DFT results

With r2SCAN meta-GGA, we obtain for Co2MnGe (Fm-3m) a largest site-resolved magnetic moment of 3.17 μ_B, a μ0M of 1.27 T, a magnitude of the spin polarisation of the Fermi-level density of states of 80 % and an energy by which FM order is favored over the best competing order of 150 meV per magnetic atom. As measured, Co2MnGe (Fm-3m) has an ordered moment of 3.61 μB (for Mn, spin moment, neutron scattering) and a saturation magnetisation of 1.307 T (bulk).